DFT results

r²SCAN+rVV10 predicts that Zr3Te2S4 (P3m1, no. 156) has a d_NN(Zr–S) of 2.54 Å and a d_NN(Zr–Te) of 2.90 Å.